Calculated properties

## Si–O bond cleavage in the low-k organosilicate cluster model Si(CH$_{3}$)(OH)$_{2}$–OSi(OH)$_{3}$ by HF with H$_{3}$PO$_{4}$ in aqueous solution, 1 M pre-complexed etchant, +3 explicit H2O, associative route
r2SCAN-D4/SMD//B3LYP-D4 results
remark: this method missed its lab check
free energy of the pre-reaction complex with respect to the isolated reactants at 25 °C: 1.5 kJ mol⁻¹
ΔG$_{TS1}$ referenced to the separate reactants (Si–F bond making and H transfer, T = 25 °C): 53.0 kJ mol⁻¹
relative Gibbs energy of the intermediate adduct (25 °C, separated reactants taken as zero): 41.8 kJ mol⁻¹
ΔG(separated reactants → product complex) at 25 °C: 4.7 kJ mol⁻¹

## aqueous cleavage of the Si-Sb bond of Si(OH)3-SbH2 (a cluster model of antimony-doped silicon) by F⁻, 3 extra explicit H2O, [etchant] = 1 M, associative pathway
DLPNO-CCSD(T)/CBS//B3LYP-D4 plus ωB97M-V/SMD solvation results
remark: this method missed its lab check
free energy of the pre-reaction complex with respect to the isolated reactants at 25 °C: 21.4 kJ mol⁻¹
Gibbs free energy of the first transition state (Si-F bond formation) relative to the separated reactants at 25 °C: 43.3 kJ mol⁻¹
Gibbs free energy of the first intermediate (adduct) relative to the separated reactants at 25 °C: 12.0 kJ mol⁻¹
G(INT2) − G(separated reactants) at 25 °C (bond broken, new group on the center): -23.3 kJ mol⁻¹
G(TS3, H transfer) − G(isolated reactants) at 25 °C: 7.4 kJ mol⁻¹
ΔG(separated reactants → product complex) at 25 °C: -58.8 kJ mol⁻¹